Simulation summary

Calculations on the recoil ejection of Cl from the surface of α-quartz SiO2(0001) with 9.7 geminal silanols per nm², then modified (OH replaced by Cl: 0.7 per nm²) (outermost Cl atom with 1 Cl-Si bond to the surface, recoil along the outward surface normal, 1.44 nm² cell, 0 K) with r2SCAN molecular dynamics (remark: not checked against measurements) yield an outward kinetic energy left to the Cl once it has escaped (estimated after a recoil of 6.31 eV) of 0.12 eV, an outward kinetic energy left to the Cl once it has escaped (estimated after a recoil of 6.657 eV) of 0.41 eV and an outward kinetic energy left to the Cl once it has escaped (estimated after a recoil of 7.39 eV) of 1.17 eV.

With r2SCAN molecular dynamics, we obtain for the recoil ejection of Cl from the surface of hydroxylated monoclinic HfO2(-111), with 2.3 terminal OH and 2.3 bridging OH per nm², then modified (OH replaced by Cl: 0.8 per nm²) (T = 0 K, cell area A = 1.31 nm², outward recoil ⊥ surface, outermost Cl bound to 3 substrate Hf atoms) (remark: not checked against measurements; the fragment may still share charge with the slab where its flight was stopped) an outward kinetic energy left to the Cl once it has escaped (estimated after a recoil of 6.254 eV) of 0.15 eV.

Calculations on the recoil ejection of Cl from the surface of Si(111), with one Cl on each top Si atom (kick along the outward normal to the Cl atom, which has 1 Cl-Si bond to the surface and is outermost, 1.15 nm² cell at 0 K) with r2SCAN molecular dynamics (remark: not checked against measurements) yield an outward kinetic energy left to the Cl once it has escaped (estimated after a recoil of 4.977 eV) of 0.15 eV and an outward kinetic energy left to the Cl once it has escaped (estimated after a recoil of 5.932 eV) of 1.32 eV.

Calculations on the recoil ejection of Cl from the surface of Si0.5Ge0.5(100)-(2×1), with one H on each dimer atom, then modified (H replaced by Cl: 6.5 per nm²) (kick along the outward normal to the Cl atom, which has 1 Cl-Ge bond to the surface and is outermost, 1.22 nm² cell at 0 K) with r2SCAN molecular dynamics (remark: not checked against measurements) yield an outward kinetic energy left to the Cl once it has escaped (estimated after a recoil of 4.014 eV) of 0.10 eV and an outward kinetic energy left to the Cl once it has escaped (estimated after a recoil of 5.276 eV) of 1.51 eV.